Simulation summary

complex of one oxygen vacancy and 2 fluorine atoms near the a-HfO$_2$/a-In$_2$O$_3$ interface (0.0 Å deep in a-HfO$_2$, measured from interface 1) was studied in HSE06 (remark: one site in one model; shallow levels aren't counted; includes a wider rearrangement of the stack), where its stable charge across the gap of amorphous In2O3 equals 0.00 e.